DFT results

formula, symmetry, case, theory, remark, result
a-InGaZnO (In:Ga:Zn = 2:1:1), -, "O atom (neighbours In at 2.08 Å (which has 4 O), In at 2.20 Å (5 O), In at 2.22 Å (5 O), In at 2.23 Å (5 O); 2.3 Å from the defect) at an O vacancy (charge 0; the missing O was bonded to 3 In; nearest metals In at 1.7 Å, In at 1.9 Å, In at 2.3 Å, In at 3.1 Å and Ga at 3.3 Å), 1 eV broadening, energy scale calibrated to ZnO's measured peak", r2SCAN with a full core hole, such values missed their lab check; a learned potential made the glass, onset energy of the oxygen K-edge NEXAFS spectrum at the 0.25 Mb level 531.21 eV; normalized first moment of the O K-edge XAS spectrum over 528–548 eV 538.26 eV; O K-edge XAS peak position (1st of 3 peaks) 533.4 eV; energy position of oxygen K-edge XANES peak 2 of 3 537.9 eV; photon energy at the 3rd of 3 O K-edge absorption maxima 545.2 eV
cubic Ni3Si, Pm-3m, "chemical (antisite) disorder, long-range order parameter 0.74, where 1 is ordered and 0 random, begun with parallel moments, atoms at rest, averaged over directions, two spin channels in parallel", r2SCAN + Kubo-Greenwood on PBEsol geometries, "not checked against measurements; spin mixing could raise it; unreliable and perhaps mostly an artifact, as the method gives even the perfect crystal a sizable resistivity; the host has few or slow carriers, so it may be off severalfold; this functional tends to overestimate metals' moments", ρ_res 135 μΩ-cm
amorphous In-Ga-Zn oxide (In:Ga:Zn = 1:2:1), -, "O atom (bonded to 1 In and 2 Ga; to 3 Ga without the defect; 1.77 Å from the defect) at an O vacancy (charge +2; the missing O was bonded to 1 In, 2 Ga and 1 Zn; nearest metals In at 2.2 Å, Ga at 2.3 Å, Ga at 2.3 Å, Zn at 2.4 Å and Ga at 3.2 Å)", HSE06 on r2SCAN geometries, such values missed their lab check; a learned potential made the glass; includes a lasting rearrangement of the glass, ¹⁷O C_Q 6.20 MHz
amorphous oxide of In and Ga in the atomic ratio 1:2, -, "Ga atom (bonded to 4 O; to 5 O without the defect; 2.40 Å from the defect) at an O vacancy (charge +2; the missing O was bonded to 2 In and 2 Ga; nearest metals Ga at 2.3 Å, In at 2.4 Å, Ga at 2.4 Å, In at 2.4 Å and Ga at 3.3 Å)", r²SCAN, such values missed their lab check; a learned potential made the glass, NQCC C_Q for Ga-71 4.1 MHz; asymmetry parameter η of the electric field gradient tensor 0.59
Ru(0001) (clean surface), -, "surface Ru atom (bonded to 9 Ru, and to 2 C of the adsorbate; 0.1 Å above the adsorbate-free surface's top heavy atom; one of 2 alike) beside intact adsorbed HfCp2Cl2, coverage 0.99 per nm²", r2SCAN+rVV10, "partly dissociated, with a bond stretched by over 18%", smallest bond length d(Ru–Ru) 2.59 Å; largest bond length d(Ru–Ru) 2.76 Å; closest Ru–C contact distance to the adsorbate 2.18 Å; length of the longest ruthenium–carbon bond to the adsorbed species 2.25 Å
bare α-Al2O3(0001) slab, -, "band of the Hf-Cl stretch of Cl bonded to Hf (mixed with the motion of the slab's own bonds; 2 modes per cell) at the reacting site after the step HfCl4 → HfCl3* + Cl*, 1.4 nm² cell", GGA-PBEsol, "not checked against measurements; other bonds also changed, which the equation doesn't show; the product may have lower forms; less sure, as it couples to atoms that were held", out-of-plane IR intensity per cell 20 km/mol
Ir(111) (clean surface), -, "Mo atom (in Cl4Mo; bonded to 4 Cl, and to 2 Ir of the surface) of the adsorbed product of the step MoCl5 → MoCl4* + Cl*, coverage 0.98 per nm²", r2SCAN on r2SCAN+rVV10 geometries, the product may have lower forms, "ground-state Bader charge of Mo 1.58 e; QTAIM charge of Mo in the presence of the core hole, including the hole's charge 1.20 e; site-resolved Mo spin moment in the electronic ground state 0.98 μ_B; μ_spin(Mo) with the core hole 1.57 μ_B; screening electrons gained by the adsorbate with the core hole (Bader count, which overstates charge transfer) 1.18"
amorphous oxide of In and Zn in the atomic ratio 2:1, -, "O atom (bonded to 3 In and 1 Zn; 2.77 Å from the defect) at interstitial H (charge -1; as H on metal; nearest metals Zn at 1.9 Å, In at 2.0 Å, Zn at 2.1 Å, Zn at 2.8 Å and In at 3.3 Å)", r²SCAN, such values missed their lab check; a learned potential made the glass; usually not the lowest form at this charge, ¹⁷O C_Q 2.44 MHz; asymmetry parameter η of the electric field gradient tensor 0.50
cubic Cu, Fm-3m, "in shear on (111) along [1-10], other stresses relaxed", r²SCAN, -, bond length d of the most stretched Cu–Cu pair at a shear strain of 0% 2.527 Å; bond length d of the most stretched Cu–Cu pair at a shear strain of 1.4% 2.540 Å; bond length d of the most stretched Cu–Cu pair at a shear strain of 3.5% 2.562 Å; bond length d of the most stretched Cu–Cu pair at a shear strain of 7% 2.602 Å; bond length d of the most stretched Cu–Cu pair at a shear strain of 10.5% 2.646 Å; bond length d of the most stretched Cu–Cu pair at a shear strain of 12.2% 2.670 Å
Cl diffusion along the coincidence interface of Cu(111) with C-terminated 3C-SiC(-1-1-1), -, "matched at 13:9 surface cells, rotated by 13.9°, SiC strained by -1.4% and -1.4%", GGA-PBEsol, the same calculation in r2SCAN missed its lab check; an idealized interface, E_m of the substitutional Cl–Cu vacancy pair along [-101] 1.80 eV; E_m of the substitutional Cl–Cu vacancy pair along [1-21] 1.80 eV
monoclinic HfO2, -, "Nb-on-Hf substitution complexed with interstitial O, charge 0, spin 1/2, about C1 symmetry, nucleus: Hf with 8 O at 2.04 to 2.36 Å, 2.18 Å from the atom with the most spin", PBEsol on HSE06 geometries, this charge is never the stable one; the isotropic part lacks core polarization, isotropic component of the ¹⁷⁷Hf hyperfine tensor -16.6 MHz; dipolar ¹⁷⁷Hf hyperfine coupling constant T (A∥ = a_iso + 2T) -0.51 MHz
the aqueous cleavage of the Si-Si bond of Si(SiH3)2F-SiH3 (a cluster model of silicon) by F⁻ with NH4⁺, -, "3 further explicit waters, etchant at 1 mol/L, its parts already together, associative path", r2SCAN-D4/SMD//B3LYP-D4, "this method missed its lab check; B3LYP-D4 and ωB97M-V disagree, so the saddle may be misplaced", activation free energy at 25 °C (largest rise from the reactants or any earlier minimum) 81.2 kJ/mol; log10(k_Eyring/s⁻¹) per bond at 25 °C with 1 mol/L pre-associated etchant -1.4